the reaction PH2* → PH* + H* on Ru(0001)
functional: RPBE//rev-vdW-DF2
remark: not checked against measurements
surface reaction energy ΔE, each adsorbate in its own cell: -0.66 eV

surface reaction HF(ads) → F(ads) + H(ads) on Mo(321)
functional: r2SCAN+rVV10//rev-vdW-DF2
remark: not checked against measurements
surface reaction energy ΔE, each adsorbate in its own cell: -2.36 eV